Compound, Case, Functional, Remark, Result
the reaction SiOC(CF3)(CHC(CF3)(O))* → hfac* + Si* on Rh(100), hfac: hexafluoroacetylacetonate, optB88-vdW//rev-vdW-DF2, "the same calculation in rev-vdW-DF2 missed its lab check; the barrier may be too low, as DFT didn't follow the whole path", forward activation barrier from the adsorbed reactant 0.52 eV
N2H4* → 2 NH2* on Ir(100), -, rev-vdW-DF2, this method missed its lab check, forward activation barrier from the adsorbed reactant 0.26 eV; transition-state energy relative to the gas-phase reactant -1.70 eV
reaction Mo(PhEt)2* → Mo(PhEt)* + PhEt* on Mo(321), PhEt: ethylbenzene, optB88-vdW//rev-vdW-DF2, "the same calculation in rev-vdW-DF2 missed its lab check; an adsorbate's ring lies on the surface, and has nearly left its metal; the barrier may be too low, as DFT didn't follow the whole path", forward activation barrier from the adsorbed reactant 0.26 eV
reaction Al(CH3CH(CH2)CH3)3Cl* → Al(CH3CH(CH2)CH3)2Cl* + CH3CH(CH2)CH3* on Al/Cu-terminated η2-CuAl(001) (axes b < c < a), -, optB88-vdW//rev-vdW-DF2, the same calculation in rev-vdW-DF2 missed its lab check, forward activation barrier from the adsorbed reactant 0.72 eV
dissociation of adsorbed CH3N(CH2)CH2CH2N(CH3)CH3 into adsorbed CH3N(CH3)CH2CH2N(CH2)CH2 and H on the Co/Si-terminated CoSi2(110) surface, -, r2SCAN+rVV10//rev-vdW-DF2, "the same calculation in rev-vdW-DF2 missed its lab check; the barrier may be too low, as DFT didn't follow the whole path", forward activation barrier from the adsorbed reactant 1.02 eV
elementary step Ru(dmbd)(CO)3* → Ru(CH3C(CH)C(CH2)CH3)(CO)3* + H* on NH-precovered Ru(0001) (3.8 NH/nm²), "1.59 nm² cell, dmbd: 2,3-dimethylbutadiene", r2SCAN+rVV10//rev-vdW-DF2, the same calculation in rev-vdW-DF2 missed its lab check on clean surfaces' barriers; a ligand is bound by another atom than usual; DFT didn't follow the whole path, forward activation barrier from the adsorbed reactant 0.59 eV
the reaction Al(C2H5)3* → Al(C2H5)2* + C2H5* on Al/Ni-terminated NiAl(110) precovered with 2.4 dmap per nm², "1.64 nm² cell, dmap: 1-dimethylamino-2-propoxide", optB88-vdW//rev-vdW-DF2, the same calculation in rev-vdW-DF2 missed its lab check on clean surfaces' barriers; it may split as it lands; the layer has a lower arrangement that the search missed; the saddle has no imaginary mode on a rigid slab, forward activation barrier from the adsorbed reactant 0.71 eV
AlClF2(ads) → AlF2(ads) + Cl(ads) on Al-terminated Ni2Al3(10-11), -, rev-vdW-DF2, this method missed its lab check, forward activation barrier from the adsorbed reactant 0.43 eV; transition-state energy relative to the gas-phase reactant -2.14 eV
the reaction SiF3I* → SiF2I* + F* on Mo/Si-terminated tetragonal MoSi2(110), -, r2SCAN+rVV10//rev-vdW-DF2, "the same calculation in rev-vdW-DF2 missed its lab check; only an estimate, as no saddle converged", forward activation barrier from the adsorbed reactant 0.65 eV; transition-state energy relative to the gas-phase reactant -0.18 eV